Computed values

crystal, symmetry, case, method, result
Mg₂C₂O₃Se₃, C2, on the lattice of Mg2C2O3S3, PBE0@PBE, calculated band gap 4.1 eV
CoBi₂GeO₆, R3, -2.25% biaxial strain in the (0001) plane, LDA+U, net moment 0.3 μB/atom
Ag₂SnBr₆, Fm-3m, -, DFT-LDA, volume 27 Å³/atom
Bi₃Sb₃Se₄S₂, P3m1, -, r²SCAN+D3(BJ), calculated band gap 0.0 eV
BaSrNb₂O₆, P4/mmm, -, SevenNet-l3i5 (machine-learned potential), bulk modulus 168 GPa
Sn6PAs3, R-3m, -, PBE+D3(BJ), volume 30 Å³/atom
Ge3SiO8, C2, -0.8% biaxial strain in the (010) plane, DFT (PBE), calculated smallest direct gap 3.617 eV
Mn₉InGa₂, P-62m, -, DFT-LDA, net moment 0.3 μB/atom